Calculated properties

Q: What does DFT (LDA) give for the (11-20) facet of Co3Zn intermetallic (space group #187) (thickness t = 7.5 Å) (remark: doubtful: it includes the strain energy of another functional's geometry)?
A: The surface energy is 2.94 J/m2.

Task: estimate the MACE-MPA-0 (machine-learned potential) result for Cd4MnS4Se (space group I-4).
Answer: elastic constant C44 21.48 GPa, Poisson's ratio (Hill average) 0.370, longitudinal speed of sound in a polycrystal 3.885 km/s, transverse speed of sound in a polycrystal 1.766 km/s and elastic Debye temperature 199.8 K